Simulation summary

Formula & Space group & Case & Theory & Result \\
\hline
Co5 O8 & F-43m, cubic & Zn replacing Co (4-fold site), 1 in 10 & PBEsol & lattice constant a 7.952 Å; mean distance from the doped site to its 4 nearest neighbours 1.929 Å; change in volume per atom 0.919 % \\
Ir1 O8 Ru3 & P2/m, monoclinic & N replacing O (site 4 of 4), 6.25% N & LDA & lattice constant a 4.431 Å; lattice constant b 3.085 Å; lattice constant c 8.879 Å; mean distance from the doped site to its 3 nearest neighbours 1.898 Å; change in volume per atom 0.160 % \\